formula & case & functional & remark & result \\
\hline
amorphous ternary oxide containing gallium and zinc in a mole ratio of 1 to 1 & O atom (bonded to 2 Ga and 1 Zn at 1.81 to 2.03 Å), defect-free quenched configuration #5 & r²SCAN with semicore states & such values missed their lab check; a learned potential made the glass & ¹⁷O NMR quadrupolar coupling parameter C_Q 5.24 MHz \\
In-Ga-Zn oxide (amorphous, 1:4:1 metal atomic ratio) & O atom (neighbours Ga at 1.82 Å (which has 4 O), In at 2.11 Å (5 O), In at 2.35 Å (5 O); 2.78 Å from the defect) at interstitial H (charge -1; as H on metal; nearest metals Ga at 1.6 Å, Ga at 2.1 Å, In at 3.1 Å, Ga at 3.3 Å and Ga at 3.4 Å) & HSE06 on r²SCAN geometries & such values missed their lab check; a learned potential made the glass; usually not the lowest form at this charge; includes a lasting rearrangement of the glass & ¹⁷O NMR quadrupolar coupling parameter C_Q 5.44 MHz; electric-field-gradient (EFG) asymmetry η 0.53 \\
amorphous In-Ga oxide (In:Ga = 3:1) & O atom (bonded to 3 In and 1 Ga; 3.26 Å from the defect) at interstitial H (charge +1; as a hydroxyl; nearest metals In at 2.4 Å, In at 2.6 Å, In at 2.6 Å, In at 2.8 Å and In at 2.9 Å) & r2SCAN meta-GGA & such values missed their lab check; a learned potential made the glass & ¹⁷O NMR quadrupolar coupling parameter C_Q -2.40 MHz; electric-field-gradient (EFG) asymmetry η 0.81 \\
amorphous ternary oxide containing indium and zinc in a mole ratio of 1 to 1 & O atom (bonded to 1 In and 3 Zn; 3.32 Å from the defect) at interstitial H (charge -1; as a hydroxyl; nearest metals Zn at 2.5 Å, Zn at 2.5 Å, In at 2.6 Å, In at 2.9 Å and In at 3.1 Å) & HSE06 on r²SCAN geometries & such values missed their lab check; a learned potential made the glass; it may ionize in a larger cell; metals trap two of the electrons, and in HSE06 such forms are almost never as stable as charge +1; includes a lasting rearrangement of the glass & ¹⁷O NMR quadrupolar coupling parameter C_Q -2.66 MHz \\
amorphous ternary oxide containing indium and gallium in a mole ratio of 1 to 2 & O atom (bonded to 2 In and 1 Ga; 3.83 Å from the defect) at an O vacancy holding one H (charge -1; as H on metal; the missing O was bonded to 3 Ga; nearest metals Ga at 2.0 Å, Ga at 2.0 Å, Ga at 2.6 Å, In at 3.2 Å and Ga at 3.3 Å) & LAK on r²SCAN geometries & such values missed their lab check; a learned potential made the glass; metals trap two of the electrons, and in HSE06 such forms are almost never as stable as charge +1 & ¹⁷O NMR quadrupolar coupling parameter C_Q 4.60 MHz \\
amorphous ternary oxide containing gallium and zinc in a mole ratio of 1 to 2 & O atom (bonded to 4 Zn at 1.94 to 2.02 Å), defect-free quenched configuration #4 & LAK on r²SCAN geometries & such values missed their lab check; a learned potential made the glass & ¹⁷O NMR quadrupolar coupling parameter C_Q -2.44 MHz \\
In-Ga-Zn oxide (amorphous, 2:1:3 metal atomic ratio) & O atom (bonded to 4 Zn; 2.64 Å from the defect) at interstitial H (charge -1; as H on metal; nearest metals Zn at 1.7 Å, Zn at 1.8 Å, Zn at 1.9 Å, Ga at 3.5 Å and In at 3.5 Å) & r2SCAN meta-GGA & such values missed their lab check; a learned potential made the glass; usually not the lowest form at this charge; includes a lasting rearrangement of the glass & ¹⁷O NMR quadrupolar coupling parameter C_Q 2.18 MHz; electric-field-gradient (EFG) asymmetry η 0.80 \\
amorphous ternary oxide containing gallium and zinc in a mole ratio of 5 to 1 & O atom (bonded to 2 Ga and 1 Zn; 3.86 Å from the defect) at an O vacancy with one H 3.9 Å away (charge +1; as H on metal; the missing O was bonded to 3 Ga; the metals nearest to the vacant site are Ga at 1.8 Å, Ga at 2.1 Å, Ga at 2.4 Å, Ga at 2.9 Å and Ga at 3.2 Å) & LAK on r²SCAN geometries & such values missed their lab check; a learned potential made the glass; the sign means little, as η is near 1 & ¹⁷O NMR quadrupolar coupling parameter C_Q -4.86 MHz \\
In-Ga-Zn oxide (amorphous, 2:3:1 metal atomic ratio) & O atom (bonded to 3 In and 1 Ga; 2.71 Å from the defect) at interstitial H (charge -1; as H on metal; nearest metals Ga at 1.6 Å, In at 2.0 Å, Zn at 3.0 Å, Ga at 3.1 Å and In at 3.5 Å) & LAK on r²SCAN geometries & such values missed their lab check; a learned potential made the glass; usually not the lowest form at this charge; includes a lasting rearrangement of the glass & ¹⁷O NMR quadrupolar coupling parameter C_Q -2.53 MHz \\
amorphous Ga-Zn oxide (Ga:Zn = 1:5) & O atom (bonded to 4 Zn at 1.86 to 2.08 Å), defect-free, quenched sample 4 & r²SCAN with semicore states & such values missed their lab check; a learned potential made the glass & ¹⁷O NMR quadrupolar coupling parameter C_Q 2.78 MHz \\
reduced-density amorphous InGaZnO4 (ρ = 5.53 g cm⁻³) & O atom (bonded to 1 In, 1 Ga and 2 Zn; 3.37 Å from the defect) at two interstitial H from a split H2 (charge 0; as one H on metal and a hydroxyl; the metals nearest to either H are Zn at 1.6 Å, Ga at 2.4 Å, Zn at 2.5 Å, Ga at 2.6 Å and Zn at 2.7 Å) & r2SCAN meta-GGA & such values missed their lab check; a learned potential made the glass & ¹⁷O NMR quadrupolar coupling parameter C_Q 3.99 MHz; electric-field-gradient (EFG) asymmetry η 0.71 \\
amorphous ternary oxide containing indium and gallium in a mole ratio of 2 to 1 & O atom (bonded to 1 In and 2 Ga; 3.84 Å from the defect) at an O vacancy (charge +2; the missing O was bonded to 2 In and 1 Ga; nearest metals Ga at 2.6 Å, In at 2.6 Å, In at 2.8 Å, In at 3.2 Å and In at 3.4 Å) & HSE06 on r²SCAN geometries & such values missed their lab check; a learned potential made the glass; includes a lasting rearrangement of the glass & ¹⁷O NMR quadrupolar coupling parameter C_Q -3.09 MHz \\